CsPrCuTe3 [Cmcm], (011) surface | r2SCAN+rVV10 | specific surface energy: 0.37 J/m2
Ba3Sr3Ag4Te14 [P63/m], (10-12) slab | r2SCAN+rVV10 (remark: perhaps lowered by a distortion) | specific surface energy: 0.50 J/m2
Al2CO [I-42d], (100) surface | r2SCAN+rVV10 | specific surface energy: 2.44 J/m2
KAuH3 [I4/mmm], (213) slab | r2SCAN+rVV10 | specific surface energy: 0.39 J/m2
SrYAlTiO6 [Pc], (010) slab | r2SCAN (remark: perhaps lowered by a distortion) | specific surface energy: 1.34 J/m2
MnFe6Ge2 [P-3m1], (10-11) slab | r2SCAN | specific surface energy: 2.02 J/m2
RbNbSe3 [P212121], (110) surface | r2SCAN+rVV10 (remark: perhaps lowered by a distortion) | specific surface energy: 0.36 J/m2
tungsten sulfoselenide [P-6m2], (10-12) slab | r2SCAN+rVV10 (remark: may be polar) | specific surface energy: 1.34 J/m2
barium calcium tungstate [I4/m], (110) slab | r2SCAN+U | specific surface energy: 1.06 J/m2
ordered Ge3Sb1.5As0.5 [Pm], (001) slab | r2SCAN+rVV10 | specific surface energy: 0.19 J/m2
Sc4SnS8 [C2/m], (102) slab | r2SCAN | specific surface energy: 0.41 J/m2
NbSe5 [Cmcm], (041) surface | r2SCAN+rVV10 | specific surface energy: 0.26 J/m2
Pd2Pt [Immm], (110) slab | r2SCAN+rVV10 | specific surface energy: 1.98 J/m2
K2GeH2 [P-1], (010) slab | r2SCAN | specific surface energy: 0.15 J/m2
BeAl2SiP4 [I-4], (211) slab | r2SCAN | specific surface energy: 1.21 J/m2
Li2GeV2O8 [P-4], (001) surface | r2SCAN (remark: may be polar) | specific surface energy: 2.13 J/m2